Simulation summary

At the PBEsol level, the solute Mn on the (0001) surface of Ru (P63/mmc) (unreconstructed, with the A step (close-packed, with a square microfacet), on the vicinal (01-19) surface with terraces 10.5 Å wide on average, between A and B steps in turn, one Mn per 8.1 Å of step, with Mn in place of a top-layer Ru atom in the terrace's middle) (remark: converged only to about 0.04 eV) shows a change in the work function from the clean surface's of 0.00 eV.
At the HSE06 on r2SCAN geometries level, R3m InGaZnO$_{4}$ with 11.1% of the In atoms replaced by P (1.4×10²¹ cm⁻³) (Ga/Zn layer-ordered crystal, periodic neutral dopants on C$_{s}$ sites, pristine r2SCAN cell, no SOC) (remark: not checked against measurements; another form is close in energy, and other methods may prefer it) shows a band velocity relative to the undoped band's (corrected for the array's band folding, conduction band, at the level that one electron per dopant would reach) of 0.92, a spectral weight kept by the unfolded band (conduction band, at the level that one electron per dopant would reach) of 86 %, a share of the band on P (conduction band, at the level that one electron per dopant would reach) of 1.8 % and a share of the band on the replaced atom before doping (conduction band, at the level that one electron per dopant would reach) of 2.9 %.
At the optB86b-vdW on r2SCAN geometries level, interstitial iron diffusion in B$_{2}$Ti (P6/mmm) (remark: not checked against measurements; may not be converged with the cell's size) shows a solution energy at the highest saddle (against bulk Fe) of 7.58 eV.
According to optB88-vdW//rev-vdW-DF2, SiH$_{3}$N(CH$_{3}$)$_{2}$ adsorbed on Br-precovered (7.9 nm⁻²) Si-terminated TaSi$_{2}$(10-12) (simulation cell of 1.53 nm² in the surface plane) (remark: the same calculation in rev-vdW-DF2 missed its lab check on clean surfaces; the surface itself rearranges; an adsorbed state may be short-lived; it may split as it lands; the layer has a lower arrangement that the search missed; may include a further rebuilding of the surface) has an adsorption energy (negative if bound) of -0.54 eV.
According to transition-state theory with Eckart tunneling on ωB97M-V//ωB97X-D3(BJ), the gas-phase ligand exchange SiH2F2 + AlH3 → SiH3F + AlH2F (remark: not checked against measurements; overstated, as the saddle lies below the reactants) has a log10 of the rate constant in cm³ molecule⁻¹ s⁻¹ (100 °C, high-pressure limit) of -12.5, a log10 of the rate constant in cm³ molecule⁻¹ s⁻¹ (200 °C, high-pressure limit) of -12.6, a log10 of the rate constant in cm³ molecule⁻¹ s⁻¹ (300 °C, high-pressure limit) of -12.7 and a log10 of the rate constant in cm³ molecule⁻¹ s⁻¹ (400 °C, high-pressure limit) of -12.7.
According to r2SCAN+rVV10, HNMe2 adsorbed on Ge(111), with one Cl on each top Ge atom (molecular adsorbate, areal density 0.80 nm⁻²) (remark: the gap nearly closes, so it's sensitive to the cell and method) has a net Bader charge on the adsorbate of 0.00 e and a vacuum level shift on adsorption of 0.16 eV.
According to r2SCAN+rVV10, single Ta atom on freestanding 1T-SnS$_{2}$ monolayer with one S vacancy in the top S layer (remark: this method missed its lab check; may not be converged; at its deepest site the atom has taken the place of one Sn, which it pushed off) has a binding energy (at its deepest site, against the free atom, positive if bound) of 9.02 eV, an energy relative to bulk Ta (at its deepest site) of -0.71 eV and an energy relative to an adatom on the pristine sheet (at its deepest site) of -1.96 eV.
According to RPBE, Ta on the Si site at the (113) twin boundary in C54 TiSi$_{2}$ (A = 0.72 nm² per solute, unit cell set with c > b > a) (remark: not checked against measurements) has a segregation energy from a substitutional site in bulk TiSi2 (negative if bound) (most stable site) of -1.85 eV.
According to optB86b-vdW on r2SCAN geometries, indium diffusion via vacancies in N$_{2}$TaTi (I4$_{1}$/amd) (alloy with ordered site occupancy, diffusing atom at a N lattice site, forming a pair with a missing N atom) (remark: the same calculation in r2SCAN missed its lab check) has an activation energy of diffusion at a fixed vacancy concentration of 1.44 eV.
At the r2SCAN+rVV10 level, the reaction O2 → O* + O* (dissociative adsorption) on adsorbate-free Ir(111) (1.02 nm² slab cell) (remark: not checked against measurements) shows an adsorption energy before reaction (negative if bound) of -1.37 eV, a reaction energy (from the separated reactants to the product) of -2.57 eV and a reaction energy (from the separated reactants to the product, at the best site found) of -3.80 eV.
At the RPBE on rescaled r2SCAN geometries level, interstitial chlorine diffusion in NNb (P-6m2) (in its equilibrium configuration Cl kicks out a host N atom and occupies its site) (remark: not checked against measurements; the small cell strains the interstitial, raising its energy; the small cell strains the saddle, raising its energy; a lower path may have been missed; reaching this path from the most stable site may cost more) shows a migration barrier for diffusion in three dimensions (without zero-point energy) of 3.90 eV and a migration barrier for diffusion in three dimensions (with zero-point energy from r2SCAN) of 3.89 eV.
At the r2SCAN-D4/SMD//B3LYP-D4 level, the wet chemical oxidation of the Si-Si bond of Si(SiH$_{3}$)$_{3}$-SiH$_{3}$ (Si cluster model) with aqueous H$_{2}$SO$_{5}$ (3 extra explicit H2O, preassociated etchant at 1 mol/L, concerted oxidation) (remark: this method missed its lab check; the change with temperature is unreliable; another saddle is lower in this method) shows a log10 of the Eyring rate per bond in s⁻¹ (80 °C, 1 mol/L of preassociated etchant) of -2.4 and a log10 of the Eyring rate per bond in s⁻¹ (130 °C, 1 mol/L of preassociated etchant) of -1.7.
According to r2SCAN+rVV10, initially bare Au(100), after adsorbing 17.8 F per nm² (1.34 nm² cell) (remark: a rebuilt layer, which a real surface needn't reach; this method missed its lab check on level shifts) has a work function of 7.93 eV and a change in work function from the unmodified surface of 2.80 eV.
According to r2SCAN + T-matrix and Boltzmann transport, a nitrogen interstitial (N$_\text{i}$) in beta-Ga$_{2}$O$_{3}$ (C2/m) (neutral defect, S = 1/2, directionally averaged) (remark: this method missed its lab check; leaves out scattering by the defect's spin or reorientation) has a lattice thermal conductivity at 300 K (1e17 defects/cm³) of 18.7 W/(m K), a lattice thermal conductivity at 300 K (1e18 defects/cm³) of 18.7 W/(m K), a lattice thermal conductivity at 300 K (1e19 defects/cm³) of 18.5 W/(m K), a lattice thermal conductivity at 300 K (1e20 defects/cm³) of 16.6 W/(m K) and a lattice thermal conductivity at 300 K (1e21 defects/cm³) of 10.6 W/(m K).
According to HSE06 ΔSCF on r2SCAN+rVV10 geometries, a surface O atom (bonded to Si, and to Ge of the adsorbate; 0.7 Å below the adsorbate-free surface's top heavy atom; one of 2 alike) beside the adsorbed product of the step O-H* + O-GeF3* → (O)2GeF2* + HF (earlier: GeF4 binds at O-H and loses F as HF) on amorphous SiO$_{2}$ with 4.1 OH groups/nm² (surface concentration Γ = 0.69 nm⁻²) (remark: its lab check passed, but had no case like this; one small patch, and a learned potential made the glass; the surface is metastable, as it has a lower form; the product may have lower forms) has a core-level O 1s binding energy (from the vacuum level of the adsorbate-free surface, calibrated to one measured line) of 538.57 eV and a core-level O 1s binding-energy shift (relative to the substrate's own line) of 0.40 eV.
According to ωB97X-D3(BJ), gas-phase ligand exchange between SiCl(CH$_{2}$CH$_{3}$)(CH$_{3}$)$_{2}$ and Zn(C$_{2}$H$_{5}$)$_{2}$ to form SiCl(CH$_{2}$CH$_{3}$)$_{2}$(CH$_{3}$) and Zn(C$_{2}$H$_{5}$)(CH$_{3}$) has a Si-C distance (new bond in the first product) of 1.87 Å, a Si-C Mayer bond order (new bond in the first product) of 1.10, a Hirshfeld charge on the Si in the first product of 0.38 e, a Zn-C distance (new bond in the second product) of 1.94 Å, a Zn-C Mayer bond order (new bond in the second product) of 1.01 and a Hirshfeld charge on the Zn in the second product of 0.48 e.
According to r2SCAN molecular dynamics, the recoil ejection of F from the surface of initially bare diamond(100), with symmetric dimers (2×1), then modified (added F: 15.8 per nm²) (F recoil perpendicular to and away from the surface, outermost site, 1 F–C surface bond, cell area 1.01 nm², 0 K) (remark: not checked against measurements) has an outward kinetic energy left to the F once it has escaped (estimated after a recoil of 5.482 eV) of 0.04 eV, an outward kinetic energy left to the F once it has escaped (estimated after a recoil of 5.784 eV) of 0.35 eV and an outward kinetic energy left to the F once it has escaped (estimated after a recoil of 6.916 eV) of 1.55 eV.
According to HSE06 on r2SCAN+rVV10 geometries, layered hexagonal Zn$_{0.67}$Mg$_{0.33}$O with Ga donors on 4.17% of the cation sublattice and compensating metal-site vacancies on 2.08% of it, flat layers imposed (cell and ions relaxed to zero stress, single Zn$_{29}$Mg$_{16}$Ga$_{2}$O$_{48}$ SQS cell) (remark: this method missed its lab check) has a calculated band gap (counting any defect levels) of 3.09 eV.
At the r2SCAN level, interstitial H in amorphous In-W-Zn oxide (In:W:Zn = 3:1:2) (charge +1, as a hydroxyl whose O is bonded to In at 2.10 Å, In at 2.20 Å, In at 2.45 Å, with the next O 1.87 Å from H) (remark: a learned potential made the glass; this method's wavenumbers just missed their lab check) shows a harmonic O-H stretch wavenumber of 3639 cm-1, a O-H bond length of 0.970 Å and a Bader charge of H of 0.61 e.
At the PBEsol on HSE06 geometries level, a defect pair of a carbon-on-oxygen substitution and a niobium-on-hafnium substitution (CO–NbHf) in monoclinic HfO$_{2}$ (charge +2, spin 1/2, on the O site with 3 Hf at a mean 2.08 Å, about C1 symmetry, nucleus: O with 1 Nb at 2.13 Å and 3 Hf at 2.13 to 2.33 Å, 2.76 Å from the atom with the most spin) shows an isotropic ¹⁷O hyperfine coupling a of -4.77 MHz, an axial ¹⁷O hyperfine coupling b (A∥ = a + 2b) of -2.93 MHz, a quadrupole coupling eQVzz/h of ¹⁷O of 1.11 MHz and a net spin on the atom (in its Voronoi cell) of 0.019 electrons.
At the rev-vdW-DF2//r2SCAN+rVV10 level, the reaction Pb* + 2 F* + C2H6(g) → Pb vacancy + PbF(C2H5)(g) + HF(g) at a top Pb atom (originally bonded to 7 F) on (111) face of β-PbF$_{2}$ (lateral cell area of 1.35 nm²) (remark: r2SCAN+rVV10 missed its lab check on which materials etch; may include a rearrangement of the surface; the vacancy's form may be peculiar to r2SCAN+rVV10) shows an overall reaction energy per atom removed of 4.93 eV.
According to CCSD(T)//ωB97X-D3(BJ), the gas-phase ion-pair formation e⁻ + AsH2(SMe) → AsH2⁻ + SMe⁺ (rearranged) + e⁻ (remark: not checked against measurements) has a thermochemical threshold energy at 0 K of 9.07 eV.
At the rev-vdW-DF2//r2SCAN+rVV10 level, the reaction Sn* + 4 F* + 2 CH3SH(g) → Sn vacancy + SnF2(SCH3)2(g) + 2 HF(g) at a top Sn atom (originally bonded to 5 O and 1 F) on fluorinated rutile SnO$_{2}$(110) (9.3 F/nm²) (lateral cell area of 1.29 nm²) (remark: r2SCAN+rVV10 missed its lab check on which materials etch; sensitive to the slab's thickness) shows an overall reaction energy per atom removed of 4.08 eV.
According to DD-PBE0 on HSE06 geometries, a defect pair of a nitrogen-on-oxygen substitution and a hydrogen interstitial (N$_\text{O}$–H$_\text{i}$) in hexagonal La$_{2}$O$_{3}$ (P-3m1) (charge -1, spin 1/2, on the O site with 6 La at a mean 2.73 Å, about C3v symmetry, nucleus: La with 7 O at 2.33 to 2.75 Å, 5.87 Å from the atom with the most spin, mean of 3 alike) (remark: hardly checked against measurements for such a metal; this charge is never the stable one; the orbital term is left out, and may be large; the isotropic part lacks core polarization) has an isotropic ¹³⁹La hyperfine coupling a of 12.4 MHz and an axial ¹³⁹La hyperfine coupling b (A∥ = a + 2b) of -0.25 MHz.
According to r2SCAN+rVV10, a freestanding (100)-oriented tetragonal Hf$_{0.5}$Zr$_{0.5}$O$_{2}$ (P42/nmc) thin film with a thickness of 8 cation layers (indices based on a 3.6 × 3.6 × 5.2 Å unit cell, alternating Hf/Zr layers, 1 extra O (peroxo) per 37 Å² on each side) (remark: not checked against measurements; it may have no barrier to the lower form; only metastable) has a change from the bulk in the spacing between cation layers 7 and 8 (counted from the face with the higher vacuum level) of -19.4 %.
According to HISS, an O vacancy holding two H in amorphous In-Ga-Zn oxide (In:Ga:Zn = 1:3:6) (remark: a learned potential made the glass; not checked against measurements; a larger cell would probably lower r2SCAN's barrier at some sites) has a standard deviation over sites of the lowest single-hop barrier (charge 0, from two H on metals to H2) of 0.38 eV.
According to HISS, an O vacancy in amorphous In-Sn-Zn oxide (In:Sn:Zn = 4:1:1) (mean over sites) (remark: a learned potential made the glass; not checked against measurements) has a lowest single-hop barrier (charge +2, the vacancy moves) of 0.69 eV.
According to HSE06, N on O's site with added H near the interface of amorphous Al2O3 on β-Ga2O3(-201) (1.1 Å into the β-Ga2O3 from interface 1) (remark: one site in one model; the passivant doesn't stay bonded at the defect; its depth differs with its charge) has a net spin moment (charge state +1) of 1 μB and a largest Hirshfeld spin of one atom, on N (charge state +1) of 0.78 μB.
At the harmonic transition-state theory on RPBE//rev-vdW-DF2 level, the decomposition of SiH$_{3}$N(CH$_{3}$)$_{2}$* to SiH$_{2}$N(CH$_{3}$)$_{2}$* + H* on the Ni/Si termination of NiSi(111) in the presence of preadsorbed nickel (7.8 atoms/nm²) (simulation cell of 1.16 nm² in the surface plane) (remark: may be too fast, as any rise to the separated fragments isn't counted) shows a log10 of the reaction probability per collision from the gas (300 °C) of 0.0.
According to r2SCAN+rVV10 on rescaled r2SCAN geometries, a boron interstitial (B$_\text{i}$) in AlCTa$_{2}$ (P6$_{3}$/mmc) (most stable site, B takes a site of C and pushes that atom out, B next to 6 Ta, host C displaced off the lattice sites, B taken from α-rhombohedral B) (remark: not checked against measurements; the lowest interstitial has a host atom off its site, which may take a high barrier to reach; in the undisturbed crystal it would dissolve less, bind to vacancies more strongly and perhaps move faster) has a solution energy (without zero-point energy) of 0.96 eV.
According to r2SCAN with semicore states, a Ga atom (bonded to 5 O at 1.81 to 2.09 Å) in amorphous In-Ga-Zn oxide (In:Ga:Zn = 3:2:1) (defect-free, quenched sample 4) (remark: such values missed their lab check; a learned potential made the glass) has a quadrupole coupling C_Q of ⁷¹Ga of -28.0 MHz.
According to transition-state theory with Eckart tunneling on PW6B95-D3(BJ)//ωB97X-D3(BJ), gas-phase ligand exchange between TaH$_{2}$I$_{3}$ and AlH$_{3}$ to form TaH$_{3}$I$_{2}$ and AlH$_{2}$I (remark: not checked against measurements; in ωB97M-V at 300 °C it's limited by collisions, so only an upper bound; overstated, as the saddle lies below the reactants; the pair may be trapped as a complex) has a log10 of the rate constant in cm³ molecule⁻¹ s⁻¹ (100 °C, high-pressure limit) of -9.6, a log10 of the rate constant in cm³ molecule⁻¹ s⁻¹ (200 °C, high-pressure limit) of -9.4, a log10 of the rate constant in cm³ molecule⁻¹ s⁻¹ (300 °C, high-pressure limit) of -9.4 and a log10 of the rate constant in cm³ molecule⁻¹ s⁻¹ (400 °C, high-pressure limit) of -9.3.